DFT results

formula; space group; case; functional; remark; result
MgMnPt₄; I4/mcm, tetragonal; -; DFT (PBE); -; formation energy from the elements -0.20 eV atom⁻¹
BiTeCl; P6₃mc, hexagonal; -; DFT-LDA; -; frequency of the lowest Γ-point optical mode (negative values denote imaginary frequencies) 22.40 cm^-1
Ti₃MoSi₄; Pmmm, orthorhombic; -2.25% biaxial strain in (010), no Poisson relaxation; PET-OMat-S (machine-learned potential); without LO-TO splitting; highest phonon wavenumber at q = 0 (without LO–TO splitting) 446 cm^-1
VSeTe; -; isolated sheet; DFT (PBE); doubtful: the gap is so narrow that the bands may be inverted; reciprocal of the direction-averaged inverse hole effective mass 0.889 mₑ
Hg₄S₃Te; Cm, monoclinic; under an applied pressure of 4 GPa; DFT-LDA; -; volume 24.0 Å3/atom
LiC; Immm, orthorhombic; -; DFT (PBEsol); -; static dielectric constant κ 6.2
AlBN₂; P3m1, trigonal; (0001) biaxial strain, ε = -3%; PET-OMAD-S (machine-learned potential); -; volume 7.8 Å3/atom
Fe₄SnGe₇; Amm2, orthorhombic; (100) biaxial strain, ε = +1%; SevenNet-l3i5 (machine-learned potential); -; volume 15.3 Å3/atom